Q: What does TASK give for an O vacancy with 2 N in place of 2 O beside it near the interface of amorphous HfO2 on monolayer MoS2 (a-HfO2 side of interface 1, d = 1.1 Å) (remark: one site in one model; a metastable level in HSE06; includes a wider rearrangement of the stack; the same calculation in HSE06 missed its lab check)?
A: The energy separation from the monolayer MoS2 VBM up to the (+1/0) transition level is 0.57 eV.

Task: estimate the HSE06+D3(BJ) result for Mo substituting for Si near the interface of amorphous SiO2 on single-layer MoS2 (within a-SiO2, 5.3 Å beyond interface 2, first shell of 4 O) (remark: one site in one model; this method missed its lab check).
Answer: energy separation from the monolayer MoS2 VBM up to the (+1/0) transition level 0.70 eV, (+1/0) transition level below the conduction band minimum of monolayer MoS2 1.42 eV, E(+1/0) − EV, with EV of amorphous SiO2 3.44 eV and E_CBM(a-SiO2) − ε(+1/0) 4.03 eV